Simulation summary

[r2SCAN] low-density a-InGaZnO4 (ρ = 4.75 g/cm³), O atom (bonded to 1 In and 2 Ga; 2.53 Å from the defect) at an O vacancy (charge +2; the missing O was bonded to 2 Ga and 1 Zn; nearest metals Ga at 2.5 Å, Ga at 2.9 Å, Zn at 3.0 Å, Ga at 3.6 Å and In at 3.8 Å) (remark: not checked against measurements; a learned potential made the glass; without the cell's charged background, about 0.2 eV higher per unit of positive charge; with the core hole its sign may differ): initial-state O 1s binding energy relative to the average for oxygen in the defect-free film = 0.35 eV, ΔEB(O 1s, initial state) with respect to the same site in the defect-free cell = 0.60 eV
[RPBE-D3//r2SCAN+rVV10] AlMe3 adsorbed on bare rutile TiO2(110), coverage 0.87 per nm², reacted: split into AlCH3 (on O) and C2H6 (unbound), 2 Al-C bonds opened and 1 C-C bond formed (remark: not checked against measurements; depends on the slab's thickness; counts from the monomer, though the vapour can be largely dimers; other products may be lower): reactive adsorption energy E_ads vs. gas-phase adsorbate (more negative = stronger binding) = -3.16 eV
[ωB97X-D3(BJ)] gaseous Al(iPr)2, name: diisopropylaluminium: Hirshfeld charge on Al = 0.35 e, Hirshfeld charge on each isopropyl ligand = -0.18 e, Hirshfeld spin population on the Al atom = 0.75, Hirshfeld spin population on each isopropyl ligand = 0.13
[transition-state theory on optB88-vdW//r2SCAN+rVV10] amorphous Al2O3 with 7.2 OH per nm², reaction O-H* + AlMe2(OiPr) → O-AlMe2* + iPrOH (AlMe2(OiPr) = isopropoxodimethylaluminium) at a full inhibitor layer of aniline (bound by aniline + OH* → C6H6N* + H2O; 4.5 per nm²), 1.11 nm² cell, gas at 10 Pa (remark: not checked against measurements; a higher saddle may lie on the way; one patch of a glass that a learned potential made; the slab has a lower form; with estimated vibrations): log10 of the net rate per site in s⁻¹ at 150 °C, ignoring competing reactions = -32.0, log10 of the net rate per site in s⁻¹ at 250 °C, ignoring competing reactions = -26.4, log10 of the net rate per site in s⁻¹ at 350 °C, ignoring competing reactions = -22.5
[LDA on r2SCAN+rVV10 geometries] vacuum-separated ZrO2 (001) slab containing 4 cation planes and constructed from the non-centrosymmetric orthorhombic structure (space group Pca2_1), polar axis c, bare, faces named by its polarization as cut (remark: not checked against measurements; the film left that phase as it relaxed, and what it became depends on the search): slab energy in excess of the bulk crystal divided by the total area of both surfaces = 1.719 J/m², E − E(bulk monoclinic P21/c) = 756.0 meV per cation, ΔE_vac (P+ surface minus P− surface) = 0.00 eV
[TASK] N vacancy with added 2 F near the interface of Si3N4 on Si(001), 0.1 Å into the Si from interface 1 (remark: one site in one model; shallow levels aren't counted): stable defect charge at EF − EV = 0, with EV that of Si = 1 e, charge state of lowest formation energy at the Si conduction band minimum = 0.00 e
[r2SCAN ΔSCF on r2SCAN+rVV10 geometries] pristine ruthenium (0001) substrate, Hf atom (bonded to 4 I, and to 3 Ru of the surface) of intact adsorbed HfI4, coverage 0.99 per nm² (remark: not checked against measurements; partly dissociated, with a bond stretched by over 18%; less sure for a transition metal in a compound): Hf 4f7/2 binding energy shift relative to Hf bonded to 4 I in gas-phase HfI4, with the work function of the adsorbate-free surface added = -3.14 eV, initial-state Hf 4f7/2 binding energy shift (vs. Hf bound to 4 I in gaseous HfI4, work function of the adsorbate-free surface added) = -0.64 eV, screening contribution to the Hf 4f7/2 binding energy shift with respect to Hf bound to 4 I in gaseous HfI4, with the work function of the adsorbate-free surface added = -2.50 eV
[r2SCAN-D4//PBE0-D3(BJ)] gas-phase reaction SiMe3(O2CH) → SiHMe3 + CO2 (remark: not checked against measurements): enthalpy change of the reaction at 298 K = 79.5 kJ/mol
[optB88-vdW//rev-vdW-DF2] zirconium trialuminide (I4/mmm), (103) facet, outer planes as cut: Al/Al/Zr/Al at depths of 0.0/0.4/0.8/1.2 Å, axes: 4.0 × 4.0 × 17.3 Å (remark: not checked against measurements): E_surf (at mid-range chemical potentials) = 2.04 J/m²
[LAK ΔSCF on r2SCAN geometries] a-HfO2 between two TiN(001) contacts (5.2 extra O/nm²), Ti atom (bonded to 5 O at 1.80 to 2.22 Å and 1 N at 2.29 Å; 3.4 Å from the defect's centre; 2.1 Å into the amorphous HfO2 from the electrode's outer plane) at Cl on N's site (in the electrode's outer plane) in a stack (remark: atoms' shifts narrowly missed their lab check; one small model of the interface; the stack has a lower, rebuilt form; includes a wider rearrangement of the stack; atoms move off their sites; a final state screened by an electron from the metal, up to 1 eV under the poorly screened one): Ti 2p core-level shift relative to the same atom in the defect-free structure = 0.70 eV
[PBEsol on rescaled r2SCAN geometries] trimolybdenum silicide (Pm-3n) (remark: not checked against measurements): area-normalised bulk conductance in the ballistic limit ([10-1] direction, 300 K) = 0.771 ×10¹⁵ S/m²
[B2GP-PLYP-D3(BJ)//ωB97X-D3(BJ)] gas-phase DI channel e⁻ + SiHBr3 → 2e⁻ + SiHBr2⁺ + Br (remark: not checked against measurements): Eth (thermochemical, 0 K) = 11.42 eV
[LAK on r2SCAN geometries] amorphous In-Zn oxide (In:Zn = 1:2), O vacancy (charge +1; the missing O was bonded to 2 In and 2 Zn; nearest metals In at 2.0 Å, Zn at 2.1 Å, In at 2.2 Å, Zn at 2.9 Å and Zn at 3.5 Å) (remark: not checked against measurements; a learned potential made the glass; it may ionize in a larger cell; this form is never the stable one in HSE06): RMS field spread σB of the whole In, Ga and H EPR hyperfine pattern about its center of gravity = 152.1 mT, rms width of the whole ESR spectrum from In, Ga and H hyperfine coupling with the dominant nucleus omitted = 90.2 mT, effective fraction of the ~160-atom cell over which the spin is delocalised (participation ratio) = 0.113
[r2SCAN] an extra Ru atom in amorphous HfO2, charge -1, Fermi level at mid-gap, mean over cells' lowest sites (remark: not checked against measurements; a learned potential made the glass; the glass settled further in some cells): solution energy relative to bulk Ru = 4.46 eV, solution energy (atomic Ru reference) = -1.81 eV
[r2SCAN] amorphous In-Ga-Zn oxide (In:Ga:Zn = 1:4:1), O atom (bonded to 1 In and 2 Ga; 2.78 Å from the defect) at an O vacancy holding two H (charge 0; as two H on metals; the missing O was bonded to 1 In and 2 Ga; nearest metals Ga at 2.1 Å, Ga at 2.4 Å, In at 2.5 Å, Ga at 2.9 Å and Ga at 3.3 Å) (remark: such values missed their lab check; a learned potential made the glass): ¹⁷O quadrupole coupling constant (C_Q) = 5.39 MHz, EFG asymmetry parameter η = 0.50
[LDA] P21/c Hf0.5Zr0.5O2 co-doped with 3.12% La and 3.12% Al on the cation sublattice, charge-compensated by vacancies on 1.56% of O sites, stress-free, one quasi-random Hf15Zr15LaAlO63 cell (remark: not checked against measurements): ⟨ε∞⟩ = 5.08
[PBE0-D3(BJ)//ωB97X-D3(BJ)] the gas-phase dissociation As(O)H2 → AsH2 + O (remark: not checked against measurements): bond cleavage energy at 0 K = 3.31 eV
[B3LYP-D4/C-PCM] third transition state in the aqueous cleavage of the Si-H bond of Si(OSiH3)3-H (a cluster model of silicon's native oxide) by OH⁻, 3 further explicit waters, etchant at 1 mol/L, associative path; at this point: 2 H transfers: length of the Si–H bond to the leaving group = 4.338 Å, magnitude of the imaginary wavenumber = 1314 cm-1
[r2SCAN] amorphous In-Ga-Zn-O (In:Ga:Zn = 4:2:3), O atom (bonded to 2 In and 2 Zn; 2.67 Å from the defect) at an O vacancy holding one H (charge -1; as H on metal; the missing O was bonded to 2 In and 2 Zn; nearest metals In at 2.1 Å, Zn at 2.2 Å, Zn at 2.3 Å, In at 2.4 Å and In at 2.8 Å) (remark: not checked against measurements; a learned potential made the glass; it may ionize in a larger cell; metals trap two of the electrons, and in HSE06 such forms are almost never as stable as charge +1; without the cell's charged background, about 0.2 eV higher per unit of positive charge; with the core hole its sign may differ): initial-state O 1s binding energy relative to the average for oxygen in the defect-free film = 0.55 eV, ΔEB(O 1s, initial state) with respect to the same site in the defect-free cell = 0.29 eV
[PBE0-D3(BJ)//ωB97X-D3(BJ)] gaseous AlH2Br, name: bromodihydridoaluminium: vertical ionisation energy (VIE) = 10.46 eV, ionization energy (adiabatic) = 10.22 eV
[r2SCAN] CaF2 (Fm-3m), fluorite-type structure, in tension along [100], other stresses relaxed (remark: past the first instability in r2SCAN): transverse strain ε⊥ orthogonal to [010] and the load under an applied tensile strain of 12.5% = -2.1 %, transverse strain ε⊥ orthogonal to [010] and the load under an applied tensile strain of 15% = -2.4 %, transverse strain ε⊥ orthogonal to [010] and the load under an applied tensile strain of 17.5% = -2.6 %, transverse strain ε⊥ orthogonal to [010] and the load under an applied tensile strain of 20% = -2.7 %, transverse strain ε⊥ orthogonal to [010] and the load under an applied tensile strain of 22.5% = -2.8 %, transverse strain ε⊥ orthogonal to [010] and the load under an applied tensile strain of 25% = -2.8 %
[DLPNO-CCSD(T)/CBS//B3LYP-D4 plus ωB97M-V/SMD solvation] acid hydrolysis of the Ge–O bond in the SiGe cluster model GeH2(SiH3)-OH by aqueous H3O⁺, 3 further explicit waters, etchant at 1 mol/L, associative path (remark: this method missed its lab check; no saddle was found, so a constrained structure stands in for it): ΔG of TS2 vs. separated reactants (Ge–O cleavage, 25 °C) = 31.4 kJ/mol
[HSE06] oxygen interstitial in an platinum(111)/amorphous Al2O3/platinum(111) stack, 1.5 Å from the electrode's outer plane at interface 2, 9.9×10¹³ per cm² (remark: one site in one model; includes a wider rearrangement of the stack; run without spin; not checked against measurements): defect formation energy for electrons exchanged with the electrode Fermi level, with respect to O2 molecules = -1.16 eV
[vdW-DF2] SiMe2(NMe2)2 adsorbed on bare Ti(0001), coverage 0.84 per nm², intact (remark: the same calculation in r2SCAN+rVV10 missed its lab check; at best metastable, as a reacted form is lower in r2SCAN+rVV10): E_ads (negative for stable adsorption) = -1.05 eV
[optB88-vdW//rev-vdW-DF2] CH3C(CH2)CH2* on W(110) (remark: the same calculation in rev-vdW-DF2 missed its lab check): formation energy relative to CH4(g) and H2(g) = 1.61 eV
[rev-vdW-DF2] Al(CH3)2I* on Mo(111) (remark: some starts fell apart, so it may be short-lived): ΔE_ZPE,ads = -0.02 eV, net QTAIM charge on the adsorbate = -0.31 e, Δφ on adsorption at 1.2 nm² per adsorbate = -0.18 eV, upper end of the adsorbate's harmonic vibrational spectrum = 2978 cm-1
[rev-vdW-DF2] splitting of surface-bound CH2NH into surface-bound CH2 and NH on the Si-terminated (210) face of TiSi (b shortest, a longest) (remark: not checked against measurements): ΔE of reaction with adsorbates at infinite separation = -1.02 eV
[r2SCAN] low quartz (silicon dioxide), point defect As_Si, in its lowest form at each charge (remark: not checked against measurements): trace of the relaxation volume tensor for q = +1, EF at the VBM = -6.5 Å3, relaxation volume of the defect with charge +1, electron chemical potential at the CBM = 8.4 Å3, sensitivity of the defect formation energy to biaxial tensile strain in the (001) plane, charge state +1, electron chemical potential at the VBM = 38 meV/%, rate of change of the formation energy with uniaxial-stress tensile strain along [100], q = +1, Fermi energy at the valence band edge, lowest value over orientations = 10 meV/%, strain coefficient of the formation energy (tension positive) for uniaxial loading along [100] with free lateral relaxation, most positive over orientations, charge +1, Fermi level at EV = 19 meV/%
[r2SCAN+rVV10] Sb monomer on monolayer MoS2 (remark: not checked against measurements): adatom binding energy relative to the free atom (negative = bound) = -0.278 eV
[r2SCAN+rVV10] Cr (single atom) / free-standing pristine 1L 1T-PtSe2, where it lands, in a periodic sheet of 48 atoms: E_HOMO vs. vacuum level on the side with the atom = -4.78 eV, lowest unoccupied molecular orbital (LUMO) energy with respect to the vacuum on the atom's side of the sheet = -4.14 eV
[r2SCAN+rVV10 on rescaled rev-vdW-DF2 geometries] F in place of one Sc atom 2.6 Å below the Al/Sc-terminated Al3Sc(111) surface, F relaxes off the site (remark: the same calculation in rev-vdW-DF2 missed its lab check on pure metals): formation energy of substitutional F on the Sc site relative to HF(g) − 1/2 H2(g) and Sc(s) = 2.01 eV, energy change on moving the impurity to this site from an equivalent site 4.9 Å below the surface = -0.50 eV
[transition-state theory on optB88-vdW//r2SCAN+rVV10] model native oxide of Cu: Cu2O(100), bridging OH coverage 5.6 per nm², reaction Hf(NO3)4 → Hf(NO3)3* + NO3*, 1.43 nm² cell, gas at 10 Pa (remark: r2SCAN+rVV10 missed its lab check on sticking probabilities; the product can fall back, so it assumes a further step that takes 1 s; with estimated vibrations): log10 of the net rate per site in s⁻¹ at 150 °C, ignoring competing reactions = -2.5, log10 of the net rate per site in s⁻¹ at 250 °C, ignoring competing reactions = -1.8, log10 of the net rate per site in s⁻¹ at 350 °C, ignoring competing reactions = -3.8, log10 of the net rate per site in s⁻¹ at 450 °C, ignoring competing reactions = -5.4